DFT results

compound, symmetry, case, functional, stiffness of the softest long-wavelength acoustic mode at 6% mean linear strain [GPa]
Ir, Fm-3m, in hydrostatic tension, DFT-r2SCAN, 115.8